Relaxed structures from a DFT study of randomly placed Ir atoms on Al sites in Al3Sc (Pm-3m); 2.9 per 100 lattice sites, or 4% of the Al sites

They can include metastable forms, forms that only their symmetry keeps from distorting, and reference structures, such as a clean host or a free molecule. Many lattices were held, and may come from another functional. Learned potentials proposed many of the starting structures, and made any amorphous part.

A periodic cell (150 Al, 6 Ir and 52 Sc atoms), relaxed in PBEsol with the lattice free:
208
Lattice="0.0026 8.1344 -12.1799 -0.0029 12.207 8.1235 16.2841 -0.001 -0.0041" pbc="T T T"
Al 2.032 8.144 -10.153
Al 6.102 8.127 -10.152
Al 10.186 8.122 -10.151
Al 14.261 8.131 -10.153
Al 0.002 10.17 -10.152
Al 4.07 10.169 -10.155
Al 8.146 10.167 -10.153
Al 12.222 10.165 -10.152
Al 2.03 6.087 -8.132
Al 6.097 6.098 -8.119
Al 10.183 6.1 -8.119
Al 14.26 6.093 -8.126
Sc 0.007 8.141 -8.114
Sc 4.064 8.136 -8.121
Sc 8.143 8.136 -8.121
Sc 12.222 8.134 -8.121
Al 2.036 10.188 -8.117
Al 6.103 10.174 -8.118
Al 10.184 10.174 -8.119
Al 14.258 10.177 -8.118
Sc 0.007 12.22 -8.127
Sc 4.066 12.216 -8.125
Sc 8.141 12.213 -8.124
Sc 12.226 12.217 -8.122
Al 14.265 16.319 -6.166
Al 6.097 4.066 -6.092
Al 10.185 4.075 -6.091
Al 14.256 4.067 -6.096
Al 4.065 6.102 -6.09
Al 8.14 6.106 -6.089
Al 12.226 6.107 -6.089
Al 16.28 6.109 -6.085
Al 2.035 8.139 -6.078
Al 6.101 8.139 -6.087
Al 10.184 8.146 -6.084
Al 14.256 8.146 -6.084
Al 0.016 10.197 -6.076
Al 4.052 10.183 -6.08
Al 8.145 10.175 -6.083
Al 12.227 10.183 -6.082
Al 6.095 12.23 -6.084
Al 10.185 12.213 -6.087
Al 14.27 12.254 -6.078
Al 8.151 14.24 -6.086
Al 12.244 14.252 -6.083
Al 6.093 16.247 -6.086
Al 10.198 16.278 -6.099
Al 2.037 12.295 -6.024
Al 0.069 14.249 -6.032
Al 3.981 14.24 -6.012
Al 2.026 16.191 -6.024
Sc 4.061 4.064 -4.062
Sc 8.147 4.065 -4.064
Sc 12.22 4.07 -4.067
Sc 16.281 4.073 -4.058
Al 6.103 6.109 -4.066
Al 10.187 6.12 -4.052
Al 14.25 6.124 -4.051
Al 10.199 10.177 -4.057
Sc 16.281 12.197 -4.054
Ir 2.052 14.233 -4.127
Al 6.112 14.233 -4.058
Al 10.192 14.226 -4.053
Sc 8.155 16.267 -4.057
Sc 12.233 16.255 -4.05
Sc 16.256 16.279 -4.079
Al 6.108 18.301 -4.062
Al 10.2 18.296 -4.067
Sc 4.062 20.33 -4.06
Sc 8.149 20.333 -4.061
Sc 12.227 20.319 -4.064
Al 2.03 6.117 -4.047
Sc 8.151 8.149 -4.045
Sc 4.058 8.157 -4.038
Sc 12.227 8.165 -4.042
Sc 16.281 8.152 -4.047
Al 2.014 10.182 -4.046
Al 6.11 10.173 -4.046
Al 14.261 10.198 -4.045
Sc 4.078 12.17 -4.041
Sc 8.155 12.195 -4.043
Sc 12.221 12.204 -4.042
Sc 4.078 16.292 -4.048
Al 2.011 18.288 -4.049
Al 14.258 18.28 -4.039
Al 14.315 14.215 -3.938
Al 1.947 12.346 -2.063
Al 3.992 14.227 -2.119
Al 1.918 16.002 -2.121
Al 4.067 2.023 -2.034
Al 8.146 2.022 -2.038
Al 12.234 2.013 -2.043
Al 16.264 2.016 -2.039
Al 2.027 4.062 -2.03
Al 6.107 4.059 -2.038
Al 10.187 4.059 -2.037
Al 14.248 4.065 -2.037
Al 4.047 6.113 -2.032
Al 8.166 6.112 -2.033
Al 12.217 6.131 -2.026
Al 16.28 6.128 -2.027
Al 6.101 8.174 -2.028
Al 14.258 8.288 -1.962
Al 6.094 12.186 -2.027
Al 14.312 12.157 -1.967
Al 8.165 14.231 -2.029
Al 12.202 14.211 -2.015
Ir 16.232 14.171 -1.988
Al 14.329 16.178 -2.02
Al 6.093 16.261 -2.03
Al 10.189 16.265 -2.021
Al 0.017 18.29 -2.028
Al 4.039 18.29 -2.031
Al 8.148 18.303 -2.029
Al 12.224 18.287 -2.026
Al 2.013 8.232 -1.944
Al 10.202 8.258 -1.941
Al 0.04 10.183 -1.903
Al 3.915 10.208 -1.939
Al 8.229 10.176 -1.937
Al 12.234 10.192 -1.885
Al 10.199 12.1 -1.936
Al 14.325 14.24 -0.095
Al 2.029 2.029 -0.005
Al 6.107 2.024 -0.006
Al 10.187 2.022 -0.007
Al 14.249 2.014 -0.013
Sc 4.07 4.066 -0.009
Sc 8.147 4.065 -0.007
Sc 12.218 4.06 -0.006
Sc 16.278 4.061 -0.009
Al 2.024 6.104 -0.001
Al 6.106 6.095 -0.007
Al 10.189 6.1 -0.002
Al 14.249 6.096 -0.008
Sc 4.093 8.106 -0.008
Sc 8.115 8.1 -0.007
Sc 12.238 8.124 0.014
Sc 16.262 8.131 0.013
Ir 2.031 10.187 0.01
Al 6.092 10.18 -0.01
Ir 10.175 10.176 -0.002
Ir 14.263 10.205 -0.016
Sc 0.001 12.188 0.031
Sc 8.106 12.246 0.001
Sc 12.242 12.229 0.022
Sc 4.05 12.255 -0.022
Al 1.943 14.242 -0.034
Al 6.082 14.246 -0.007
Al 10.185 14.243 0.011
Sc 0.005 16.295 0.033
Sc 4.041 16.258 -0.017
Sc 8.134 16.274 0.004
Sc 12.224 16.265 0.003
Al 2.025 8.263 1.946
Al 10.189 8.257 1.943
Al 3.993 10.175 1.939
Al 8.207 10.169 1.936
Al 10.184 12.085 1.947
Al 2.03 4.07 2.021
Al 6.105 4.073 2.023
Al 10.185 4.07 2.024
Al 14.25 4.06 2.022
Al 4.058 6.114 2.021
Al 8.153 6.112 2.023
Al 12.233 6.129 2.026
Al 16.272 6.13 2.02
Al 6.102 8.17 2.015
Al 14.253 8.403 2.046
Al 12.224 10.173 1.957
Al 16.276 10.166 1.985
Al 2.023 12.101 1.967
Al 6.091 12.173 2.017
Al 4.039 14.232 2.018
Al 8.147 14.232 2.03
Al 12.237 14.218 2.026
Al 16.264 14.212 2.046
Al 2.022 16.273 2.029
Al 14.253 11.96 2.057
Al 2.037 6.117 4.036
Sc 0.032 8.125 4.037
Sc 4.061 8.139 4.045
Sc 8.135 8.141 4.044
Sc 12.199 8.129 4.032
Al 6.099 10.166 4.044
Sc 8.14 12.192 4.043
Sc 12.187 12.207 4.029
Al 10.181 14.225 4.046
Al 6.095 6.108 4.058
Al 10.183 6.119 4.055
Al 14.262 6.114 4.057
Al 2.038 10.155 4.082
Al 10.176 10.164 4.066
Ir 14.249 10.169 4.093
Sc 0.026 12.201 4.053
Sc 4.063 12.191 4.051
Al 2.023 14.225 4.062
Al 6.099 14.234 4.055
Al 14.251 14.227 4.063
Al 16.199 10.148 6.015
Al 12.31 10.158 6.006
Al 14.247 12.112 6.003
Al 4.06 10.152 6.087
Al 8.136 10.164 6.079
Al 2.019 12.181 6.092
Al 6.103 12.197 6.088
Al 10.19 12.179 6.078
Sc 16.273 12.197 8.114

A periodic cell (150 Al, 6 Ir and 52 Sc atoms), relaxed in PBEsol with the lattice free:
208
Lattice="-12.2041 -8.0961 -4.079 -8.1362 4.0588 12.2161 -4.0736 12.1417 -8.1361" pbc="T T T"
Al -14.222 4.035 -10.178
Al -12.112 6.17 -10.169
Sc -16.224 4.035 -8.163
Al -10.176 6.168 -8.222
Al -6.101 10.118 -8.158
Al -14.245 -1.931 -8.059
Sc -12.202 4.046 -8.139
Al -14.246 6.071 -8.134
Sc -12.266 8.104 -8.086
Sc -8.104 8.102 -8.094
Al -14.246 1.935 -8.02
Al -12.307 -1.93 -6.104
Ir -14.238 -0.004 -6.108
Al -10.168 -0.001 -6.099
Al -12.277 1.934 -6.106
Al -16.275 2.029 -6.105
Al -10.177 4.047 -6.118
Ir -18.32 4.071 -6.084
Al -14.236 4.06 -6.107
Al -20.244 5.99 -6.117
Al -16.392 5.988 -6.086
Al -12.189 6.074 -6.107
Al -8.167 6.076 -6.109
Al -14.268 8.086 -6.094
Al -10.189 8.108 -6.093
Al -6.102 8.101 -6.094
Al -8.135 10.122 -6.1
Al -4.056 10.126 -6.095
Al -6.097 12.138 -6.106
Al -14.251 1.942 -4.199
Al -18.298 2.114 -4.174
Sc -12.214 -4.042 -4.075
Al -10.174 -2.02 -4.072
Al -14.246 -1.929 -4.147
Sc -8.127 -0.014 -4.063
Al -10.174 2.018 -4.091
Al -6.099 2.014 -4.07
Sc -16.253 4.04 -4.052
Sc -12.207 4.038 -4.08
Sc -8.138 4.045 -4.077
Sc -4.064 4.056 -4.065
Al -18.377 6.013 -4.071
Al -14.255 6.068 -4.082
Al -10.179 6.078 -4.059
Al -6.099 6.081 -4.056
Sc -16.285 8.102 -4.066
Sc -12.224 8.107 -4.066
Sc -8.136 8.116 -4.059
Sc -4.112 8.117 -4.084
Al -10.181 10.121 -4.06
Sc -8.175 12.136 -4.109
Sc -16.318 0.027 -4.05
Sc -12.169 0.003 -4.03
Al -6.089 10.225 -3.934
Ir -20.34 6.059 -2.078
Al -18.405 7.985 -2.051
Al -12.223 -6.076 -2.033
Al -14.238 -4.047 -2.039
Al -10.182 -4.037 -2.023
Al -8.056 -2.12 -2.027
Al -16.265 -2.016 -2.048
Al -12.213 -2.019 -2.029
Al -14.252 0.016 -2.03
Al -10.161 -0.008 -2.029
Al -6.096 0.001 -2.039
Al -16.27 2.04 -2.044
Al -12.214 2.025 -2.03
Al -8.142 2.016 -2.027
Al -4.064 2.019 -2.038
Al -14.237 4.048 -2.044
Al -10.17 4.047 -2.031
Al -2.036 4.037 -2.033
Al -18.394 4.143 -2.036
Al -6.093 4.052 -2.032
Al -16.266 6.073 -2.039
Al -12.222 6.074 -2.027
Al -8.146 6.082 -2.033
Al -3.983 6.164 -2.028
Al -14.258 8.1 -2.028
Al -10.175 8.101 -2.03
Al -6.109 8.091 -2.028
Al -16.294 10.119 -2.035
Al -12.234 10.129 -2.033
Al -8.074 10.198 -2.035
Al -10.171 12.169 -2.02
Al -6.112 -2.119 -0.083
Al -22.266 6.08 -0.106
Al -18.405 6.078 -0.085
Sc -16.263 -4.05 -0.007
Sc -12.216 -4.046 0.013
Al -14.236 -2.009 0.01
Sc -16.276 0.027 0.001
Sc -12.242 0.021 -0.018
Sc -8.093 -0.013 -0.049
Sc -4.071 -0.018 -0.014
Al -18.307 2.044 0.004
Al -6.106 2.014 0.01
Al -2.031 2.017 -0.002
Sc -20.343 4.013 0.031
Sc -12.162 4.035 -0.022
Sc -8.14 4.04 0.006
Sc -16.321 4.061 -0.046
Sc -4.063 4.052 -0.001
Al -10.182 6.071 0.016
Al -6.097 6.081 -0.007
Sc -24.389 8.09 -0.01
Sc -20.331 8.149 0.048
Sc -16.299 8.095 -0.001
Sc -12.217 8.106 0.007
Sc -8.14 8.105 -0.003
Al -14.258 10.125 0.02
Al -10.169 10.133 0.008
Sc -8.162 12.115 0.001
Sc -12.197 12.155 0.011
Al -14.234 -6.162 0.065
Al -10.175 -1.936 0.082
Al -10.178 1.932 0.122
Al -14.229 2.124 0.127
Al -14.247 5.991 0.073
Al -18.32 10.217 0.08
Al -10.075 14.172 0.066
Al -14.23 -4.039 2.036
Al -16.285 -2.006 2.024
Al -12.125 -1.933 2.038
Al -8.242 -1.934 2.03
Al -18.306 0.014 2.035
Al -14.249 0.005 2.032
Ir -10.182 0.002 2.044
Al -6.104 -0.014 2.017
Al -8.212 1.929 2.031
Al -20.367 2.035 2.047
Al -12.204 2.031 2.035
Al -4.043 2.017 2.035
Al -16.204 2.129 2.029
Al -6.105 4.046 2.035
Al -22.378 4.076 2.029
Al -18.312 4.074 2.022
Ir -14.236 4.066 2.033
Al -10.164 4.058 2.038
Al -16.179 5.994 2.026
Al -12.304 5.992 2.034
Al -20.36 6.08 2.044
Al -8.131 6.066 2.039
Al -18.305 8.076 2.032
Al -14.255 8.12 2.034
Al -10.182 8.093 2.038
Al -6.112 8.1 2.036
Al -12.205 10.138 2.04
Al -8.128 10.12 2.03
Al -16.37 10.216 2.039
Ir -18.302 12.145 2.04
Al -14.235 12.15 2.042
Al -10.092 12.23 2.038
Al -12.201 14.169 2.037
Al -14.23 2.125 3.942
Sc -16.259 -4.012 4.019
Al -10.183 -1.928 3.993
Al -10.181 1.936 3.953
Sc -20.308 4.06 4.035
Al -14.243 5.989 3.989
Al -18.303 -2.023 4.077
Al -14.24 -2.012 4.062
Sc -20.347 0.02 4.079
Sc -16.277 0.028 4.057
Sc -12.255 0.021 4.086
Sc -8.098 0.005 4.107
Al -18.311 2.042 4.07
Al -6.094 2.021 4.058
Sc -12.161 4.035 4.092
Sc -8.134 4.034 4.07
Sc -16.309 4.054 4.107
Al -18.309 6.081 4.079
Al -10.176 6.071 4.066
Al -6.102 6.078 4.071
Sc -16.282 8.102 4.054
Sc -12.214 8.102 4.069
Sc -8.141 8.107 4.079
Al -14.25 10.132 4.065
Al -10.175 10.138 4.057
Sc -12.193 12.165 4.071
Al -18.197 -4.132 6.094
Al -20.338 -2.026 6.101
Al -16.263 -2.01 6.107
Al -18.32 0.022 6.101
Al -14.253 0.015 6.094
Al -10.175 0.004 6.102
Al -16.242 2.039 6.105
Al -12.224 2.028 6.097
Al -8.147 2.022 6.103
Al -10.166 4.048 6.106
Al -6.088 4.031 6.109
Al -14.235 4.052 6.114
Al -16.252 6.074 6.099
Al -12.223 6.074 6.103
Al -8.125 6.074 6.112
Al -14.241 8.103 6.098
Al -10.176 8.103 6.119
Al -12.189 10.138 6.118
Al -18.298 -2.016 8.146
Sc -16.321 0.02 8.103
Sc -12.173 0.006 8.1
Sc -12.21 4.037 8.15
Sc -8.121 4.039 8.146
Al -10.171 6.076 8.14
Al -14.242 1.939 8.238
Al -10.174 2.022 8.159
Al -12.29 1.935 10.178
Al -10.169 4.046 10.176

A periodic cell (150 Al, 6 Ir and 52 Sc atoms), relaxed in PBEsol with the lattice free:
208
Lattice="-4.0583 12.2161 0.0022 0.0013 -0.0024 -16.252 -16.2342 -4.0724 0.0007" pbc="T T T"
Sc -16.198 -0.034 -16.22
Sc -12.172 0.062 -16.224
Sc -12.18 4.045 -16.239
Sc -16.218 4.087 -16.194
Al -10.155 6.088 -16.244
Sc -16.227 8.117 -16.204
Al -16.196 -2.037 -14.224
Al -12.176 -2.013 -14.213
Al -2.03 -0.001 -14.23
Al -10.073 0.132 -14.232
Al -6.183 0.113 -14.24
Ir -8.102 2.04 -14.224
Al -4.063 2.034 -14.242
Al -10.077 3.924 -14.232
Al -18.253 4.026 -14.224
Al -6.173 3.961 -14.234
Al -2.017 4.098 -14.231
Al -16.218 6.104 -14.206
Al -12.188 6.087 -14.222
Al -8.124 6.124 -14.222
Al -4.066 6.093 -14.233
Al -10.156 8.148 -14.227
Al -18.247 8.161 -14.221
Al -14.2 8.154 -14.222
Al -6.095 8.156 -14.227
Al -12.193 10.169 -14.229
Al -8.131 10.199 -14.226
Al -4.05 10.179 -14.228
Al -14.188 0.089 -14.132
Al -16.132 2.032 -14.12
Al -12.271 2.038 -14.133
Al -14.199 3.974 -14.128
Al -10.053 2.027 -12.261
Al -6.19 2.032 -12.275
Sc -16.228 -4.074 -12.193
Al -14.18 -2.038 -12.173
Al -10.14 -2.034 -12.207
Sc -16.258 -0.045 -12.19
Sc -12.114 -0.03 -12.189
Sc -8.131 -0.047 -12.151
Sc -4.078 0.009 -12.2
Ir -14.204 2.038 -12.178
Al -2.039 2.029 -12.205
Sc -16.269 4.113 -12.187
Sc -12.122 4.097 -12.199
Sc -8.123 4.108 -12.161
Sc -4.074 4.058 -12.209
Al -18.263 6.114 -12.19
Al -14.197 6.121 -12.184
Al -10.146 6.109 -12.207
Al -6.093 6.102 -12.213
Al -2.033 6.099 -12.19
Sc -12.181 8.149 -12.179
Sc -4.063 8.136 -12.2
Sc -16.22 8.153 -12.176
Sc -8.127 8.156 -12.188
Al -10.162 10.189 -12.206
Al -6.092 10.185 -12.197
Al -16.143 2.032 -10.253
Al -12.243 2.03 -10.255
Al -14.199 3.975 -10.253
Al -16.223 -2.033 -10.157
Al -6.101 -0.001 -10.161
Al -2.03 0.011 -10.159
Al -14.189 0.083 -10.249
Al -8.13 2.027 -10.155
Al -4.07 2.034 -10.171
Al -10.153 4.04 -10.164
Al -18.258 4.052 -10.163
Al -6.093 4.06 -10.168
Al -2.026 4.074 -10.165
Al -16.204 6.105 -10.157
Al -12.2 6.102 -10.159
Al -8.116 6.115 -10.155
Al -4.066 6.1 -10.166
Al -6.087 8.141 -10.159
Al -18.252 8.153 -10.155
Al -10.157 8.163 -10.152
Al -8.117 10.186 -10.154
Al -4.06 10.179 -10.158
Al -12.093 -2.028 -10.068
Al -8.212 -2.04 -10.058
Al -10.148 -0.072 -10.07
Al -14.203 8.229 -10.064
Sc -16.23 -4.068 -8.122
Al -14.202 -2.022 -8.141
Ir -10.156 -2.047 -8.126
Sc -16.225 0.002 -8.135
Sc -12.209 0.048 -8.133
Sc -8.091 0.033 -8.121
Sc -4.064 0.004 -8.121
Al -18.248 2.028 -8.134
Al -14.207 2.036 -8.125
Al -10.157 2.037 -8.129
Al -6.092 2.041 -8.119
Al -2.029 2.04 -8.12
Sc -16.23 4.054 -8.14
Sc -12.179 4.06 -8.13
Sc -8.121 4.075 -8.124
Sc -4.058 4.069 -8.122
Al -18.262 6.097 -8.123
Al -14.203 6.084 -8.129
Al -10.148 6.097 -8.12
Al -6.082 6.106 -8.119
Sc -16.269 8.098 -8.127
Sc -12.141 8.097 -8.12
Sc -8.112 8.144 -8.12
Sc -4.05 8.139 -8.123
Al -10.146 10.179 -8.115
Al -6.085 10.183 -8.118
Al -12.088 -2.033 -6.19
Al -8.216 -2.042 -6.178
Al -10.154 -0.098 -6.174
Al -14.213 8.238 -6.181
Al -16.23 -2.037 -6.09
Al -14.189 -0.018 -6.086
Al -6.105 0.007 -6.084
Al -2.024 0.006 -6.087
Al -16.224 2.024 -6.098
Al -12.159 2.031 -6.081
Al -8.147 2.026 -6.093
Al -4.06 2.041 -6.077
Al -18.256 4.044 -6.084
Al -14.203 4.043 -6.089
Al -10.152 4.062 -6.082
Al -6.092 4.056 -6.08
Al -2.021 4.08 -6.077
Al -16.218 6.103 -6.107
Al -12.191 6.104 -6.086
Al -8.121 6.114 -6.09
Al -4.046 6.102 -6.075
Al -6.081 8.144 -6.085
Al -18.249 8.18 -6.089
Al -10.159 8.154 -6.089
Al -8.115 10.185 -6.089
Al -4.049 10.178 -6.084
Sc -8.149 -0.05 -4.089
Sc -16.206 -0.044 -4.079
Sc -12.162 0.038 -4.065
Sc -4.07 0.013 -4.053
Sc -16.227 4.1 -4.101
Sc -8.12 4.104 -4.089
Sc -20.263 8.143 -4.054
Sc -16.222 8.119 -4.114
Sc -12.204 8.146 -4.065
Sc -8.127 8.154 -4.061
Al -6.082 10.184 -4.054
Al -14.1 -2.023 -3.955
Al -18.167 2.023 -3.973
Al -6.184 2.034 -3.987
Al -2.021 2.042 -4.038
Sc -12.181 4.058 -4.047
Sc -4.058 4.069 -4.04
Al -18.25 6.104 -4.032
Al -14.209 6.11 -4.034
Al -10.156 6.1 -4.047
Al -6.084 6.1 -4.041
Sc -4.044 8.134 -4.047
Al -10.17 10.187 -4.049
Al -10.24 -2.025 -3.95
Al -14.286 2.02 -3.935
Al -10.062 2.022 -3.944
Al -16.23 -2.045 -2.029
Ir -12.178 -2.038 -2.043
Al -14.192 -0.002 -2.02
Al -10.152 0.016 -2.026
Al -2.016 -0.002 -2.03
Al -6.173 0.116 -2.027
Ir -16.248 2.033 -2.021
Al -12.171 2.05 -2.009
Ir -8.107 2.039 -2.037
Al -4.051 2.045 -2.017
Al -18.163 3.968 -2.022
Al -14.291 3.992 -2.021
Al -10.08 3.984 -2.022
Al -6.166 3.959 -2.021
Al -1.938 4.147 -2.024
Al -16.234 6.106 -2.026
Al -12.184 6.087 -2.026
Al -8.128 6.125 -2.031
Al -4.061 6.094 -2.023
Al -10.164 8.137 -2.03
Al -18.157 8.229 -2.027
Al -14.298 8.218 -2.032
Al -6.084 8.16 -2.026
Al -12.179 10.163 -2.038
Al -8.13 10.199 -2.028
Al -4.033 10.179 -2.027
Al -14.101 -2.013 -0.111
Al -10.244 -2.012 -0.112
Al -18.161 2.025 -0.07
Al -14.284 2.025 -0.105
Sc -8.143 -0.046 -0.024
Sc -4.077 0.017 -0.006
Al -10.001 2.03 -0.04
Al -6.251 2.037 -0.001
Al -2.019 2.045 -0.015
Sc -8.126 4.118 0
Sc -4.065 4.067 -0.004
Al -18.249 6.102 -0.022
Al -14.21 6.095 -0.018
Al -6.089 6.099 -0.001
Sc -20.269 8.147 -0.003
Sc -12.19 8.129 -0.007
Sc -4.04 8.134 -0.004
Sc -8.125 8.162 -0.003
Al -10.163 10.2 -0.004
Al -6.086 10.187 0
